DFT results

- rhombohedral AgSbSeS in R3m, #160: r2SCAN+rVV10 electron DOS effective mass 9.1 m_e, CB effective density of states at room temperature 6.9e+20 per cm³, E_CB2 − E_CB1 0.00 eV, mh 0.33 m_e, hole DOS effective mass 2.2 m_e, valence-band effective DOS at room temperature 8e+19 per cm³